DFT results

Crystal; Symmetry; Theory; CIE L*; Redness (a*); CIE b*; CIELAB chroma C*
IrIBr6; C2/m; r2SCAN+rVV10; 49; 5; -1; 5
intermetallic TiNbZnIn; Pmmm; r2SCAN; 76; -1; 2; 2
YAu2Zn2Ga2; R-3m; r2SCAN; 76; 4; 2; 4
intermetallic La3Ni2Rh7; R-3m; r2SCAN; 82; 2; 4; 4
La6IrSe3S2; C2/m; r2SCAN+rVV10; 49; 5; -18; 18
BaInSn3; Cmcm; r2SCAN; 82; 1; -3; 3
intermetallic TiPt4In; Cmcm; r2SCAN; 82; -1; 0.00; 1
intermetallic Ba3Pt7Ag2; R-3m; r2SCAN; 80; -1; 5; 6